## InNiSb (F-43m, No. 216)
r²SCAN results
remark: doubtful
electronic DOS in a window of about ±0.4 eV centered on the Fermi energy: 0.318 states/eV per atom

## Mn4GeS8 (F-43m)
LDA results
electronic DOS in a window of about ±0.4 eV centered on the Fermi energy: 0.624 states/eV per atom
degree of spin polarisation around EF: 17.08 %
maximum spin magnetic moment on a single atom: 3.741 Bohr magnetons